With optB88-vdW//rev-vdW-DF2, we obtain for HCOO adsorbed on Ru(101̄5) precovered with 1.2 dmpd per nm² (1.69 nm² cell, dmpd: 2,4-dimethylpentadienyl) (remark: the same calculation in rev-vdW-DF2 missed its lab check on clean surfaces) a reaction energy to form it from the gases H₂O, CH₄ and H₂ of -0.12 eV.